{"formula": "AuAl2", "sg": "Fm-3m", "case": "dissolved V, element-rich limits at μ_i = μ_i(pure element) or where a vacancy formation energy reaches zero, other compounds neglected", "xc": "PBEsol on r2SCAN geometries", "remark": "the same calculation in r2SCAN missed its lab check", "equilibrium activation energy for diffusion by the Al vacancy mechanism, relative to its most stable site (Au-rich limit) [eV]": 2.18, "activation energy for Al-vacancy-mediated diffusion at equilibrium under Al-rich conditions, referenced to the most stable site [eV]": 2.86}
{"formula": "OsAl", "sg": "Pm-3m", "case": "dissolved W, element-rich limits at μ_i = μ_i(pure element) or where a vacancy formation energy reaches zero, other compounds neglected", "xc": "optB86b-vdW on r2SCAN geometries", "remark": "the same calculation in r2SCAN missed its lab check", "equilibrium activation energy for diffusion by the Al vacancy mechanism, relative to its most stable site (Os-rich limit) [eV]": 7.41, "activation energy for Al-vacancy-mediated diffusion at equilibrium under Al-rich conditions, referenced to the most stable site [eV]": 8.15}
{"formula": "PtAl2", "sg": "Fm-3m", "case": "dissolved W, element-rich limits at μ_i = μ_i(pure element) or where a vacancy formation energy reaches zero, other compounds neglected", "xc": "optB86b-vdW on r2SCAN geometries", "remark": "the same calculation in r2SCAN missed its lab check", "equilibrium activation energy for diffusion by the Al vacancy mechanism, relative to its most stable site (Pt-rich limit) [eV]": 2.55, "activation energy for Al-vacancy-mediated diffusion at equilibrium under Al-rich conditions, referenced to the most stable site [eV]": 4.43}
{"formula": "Al3Sc", "sg": "Pm-3m", "case": "dissolved Cd, rich limits set by the pure elements or spontaneous vacancies, ignoring other compounds", "xc": "DFT-r2SCAN", "remark": "this method missed its lab check", "activation energy for Al-vacancy-mediated diffusion at equilibrium under Al-rich conditions, referenced to the most stable site [eV]": 2.56, "equilibrium activation energy for diffusion by the Al vacancy mechanism, relative to its most stable site (Sc-rich limit) [eV]": 1.91}
{"formula": "Ru2Al3", "sg": "I4/mmm", "case": "dissolved W, element-rich limits at μ_i = μ_i(pure element) or where a vacancy formation energy reaches zero, other compounds neglected", "xc": "PBEsol on r2SCAN geometries", "remark": "the same calculation in r2SCAN missed its lab check", "equilibrium activation energy for diffusion by the Al vacancy mechanism, relative to its most stable site (Ru-rich limit) [eV]": 3.36, "activation energy for Al-vacancy-mediated diffusion at equilibrium under Al-rich conditions, referenced to the most stable site [eV]": 4.73}
{"formula": "RhAl", "sg": "Pm-3m", "case": "dissolved Sn, rich limits set by the pure elements or spontaneous vacancies, ignoring other compounds", "xc": "optB86b-vdW on r2SCAN geometries", "remark": "the same calculation in r2SCAN missed its lab check", "equilibrium activation energy for diffusion by the Al vacancy mechanism, relative to its most stable site (Rh-rich limit) [eV]": 1.69, "activation energy for Al-vacancy-mediated diffusion at equilibrium under Al-rich conditions, referenced to the most stable site [eV]": 3.42}
{"formula": "TiAl3", "sg": "I4/mmm", "case": "dissolved Os, element-rich limits at μ_i = μ_i(pure element) or where a vacancy formation energy reaches zero, other compounds neglected", "xc": "PBEsol on r2SCAN geometries", "remark": "the same calculation in r2SCAN missed its lab check; this route is in doubt", "equilibrium activation energy for diffusion by the Al vacancy mechanism, relative to its most stable site (Ti-rich limit) [eV]": 2.91, "activation energy for Al-vacancy-mediated diffusion at equilibrium under Al-rich conditions, referenced to the most stable site [eV]": 4.99}